Task: estimate the DFT-r2SCAN result for the B2 CoFe(110) surface in Pm-3m (t_film = 6.0 Å).
Answer: magnetic moment 2.34 μB per atom

Task: estimate the GLLB-SC result for Hf2SnGeSi2N8 in Pm.
Answer: electron band mass 0.38 m₀

Task: estimate the DFT-PBEsol result for the (100) surface of Mg2Sn3O8 in C2/m (14.8 Å film).
Answer: conduction band minimum below the vacuum level 3.97 eV

Q: What does DFT-PBE give for zirconium at the hafnium position in TiHfCN in P4/mmm (+0.5% biaxial strain in the (001) plane (indexed on the ordered cell), 25% Zr doping)?
A: The density of electronic states g(E) within roughly 0.4 eV on either side of the Fermi level is 0.289 states/eV per atom.

Q: What does PBE+D3 give for the In5P3Sb2(100) surface in I-4m2 (t_film = 4.3 Å)?
A: The ionization potential is 4.62 eV.

Q: What does DFT-HSE06 give for nitrogen at the oxygen position in ThHf2O6 in P-31m (5.56% N substitution)?
A: The calculated largest Eg near the Fermi energy is 2.786 eV, the calculated E_LUMO − E_HOMO is 2.718 eV, the net spin magnetisation per cell is 1 μ_B and the largest on-site spin moment is 0.663 μ_B.

Q: What does optB88-vdW give for Ge2SSe in Pmc21 (remark: doubtful: it includes the strain energy of another functional's geometry)?
A: The formation enthalpy is -0.34 eV/atom.

Q: What does DFT-PBE give for the (100) surface of ZrTiSi2 in Pmn21 (7.4 Å film)?
A: The density of electronic states g(E) within roughly 0.2 eV on either side of the Fermi level is 0.583 states/eV per atom.